Simulation summary

We ran HSE06 ΔSCF on r2SCAN geometries on the (As(Ge)–V(Ge)) defect complex in tetragonal GeO2 (charge -3, atom: O with 1 As at 1.71 Å and 1 Ge at 1.81 Å, 1.7 Å from the defect) (remark: such values missed their lab check) and found that its O 1s BE shift vs. pristine crystal is -1.82 eV.
When interstitial F in amorphous In-Ga-Zn oxide (In:Ga:Zn = 3:2:1) (at a site where it rests at charge -1 as a fluoride ion, with F bonded to In at 2.14 Å, In at 2.26 Å, Ga at 2.31 Å, Fermi level at the conduction band minimum, against ½F2) is calculated with DD-PBE0 (remark: a learned potential made the glass; not checked against measurements; one site in one model), the formation energy in charge state -1 is -2.84 eV.
We ran transition-state theory on rev-vdW-DF2//r2SCAN+rVV10 on MoO2Cl2 adsorbed on a full inhibitor layer of acetic acid (bound by AcOH + NH2* → C2H3O2* + NH3; 4.3 per nm²) on amorphous Si3N4 with 4.3 NH2 and 4.3 NH per 100 Å² of surface (1.16 nm² cell) (remark: not checked against measurements; one patch of a glass that a learned potential made; the slab has a lower form; with estimated vibrations) and found that its k_B T² d ln k_des/dT for molecular desorption at 400 °C is 0.78 eV, its log10 of the molecular desorption rate constant in s⁻¹ at 250 °C is 9.7, its log10 of the molecular desorption rate constant in s⁻¹ at 400 °C is 11.4 and its log10 of the molecular desorption rate constant in s⁻¹ at 550 °C is 12.4.
When SiMe3(NMe2) adsorbed on bare monoclinic WO3(001) (coverage 0.92 per nm², intact) is calculated with RPBE-D3//r2SCAN+rVV10 (remark: not checked against measurements), the ΔE_ads (negative means binding) is -0.94 eV.
We ran B2GP-PLYP-D3(BJ)//ωB97X-D3(BJ) on the gas-phase dissociative ionization e⁻ + Y(tBu)Cl2 → Y(tBu)Cl + Cl⁺ + 2 e⁻ (remark: not checked against measurements) and found that its thermochemical threshold at 0 K is 18.28 eV.
We ran HSE06 on r2SCAN geometries on an O atom (bonded to 3 In and 1 Zn; 3.22 Å from the defect) at an O vacancy (charge +2; the missing O was bonded to 3 In and 1 Zn; nearest metals Zn at 2.5 Å, In at 2.6 Å, In at 2.7 Å, In at 2.7 Å and In at 3.0 Å) in amorphous In-Zn mixed oxide with a molar In-to-Zn ratio of 5:1 (remark: such values missed their lab check; a learned potential made the glass; the sign means little, as η is near 1) and found that its ¹⁷O quadrupolar coupling constant C_Q is -3.25 MHz.
We ran PBE0-D3(BJ)/SMD//B3LYP-D4 on Sn–O bond cleavage in Sn(OH)3-OSn(OH)3 (a cluster model of SnO2) by HF2⁻ in aqueous solution (3 further explicit waters, etchant at 1 mol/L, a path on which the metal first binds the new group) (remark: this method missed its lab check; the metal has fewer neighbors than in many solids, so may react far more easily than its film; the metal may hold too few waters; ωB97M-V's barriers on metals are below measured ones; forms with a further bridge, which can be much lower, were left out) and found that its free energy of activation ΔG_act (25 °C, max. rise from reactants or any prior minimum) is 42.6 kJ mol⁻¹ and its log10 of the pseudo-first-order Eyring rate constant per bond in s⁻¹ at 25 °C and 1 mol/L etchant is 5.3.
When anatase TiO2 (110) (bulk I41/amd, free-standing slab, 18 cation layers) (bare) is calculated with r2SCAN+rVV10 (remark: not checked against measurements), the specific surface energy (mean of both faces) is 1.52 J/m2 and the absolute electrostatic potential energy difference between the vacuum regions on either side of the slab is 0.00 eV.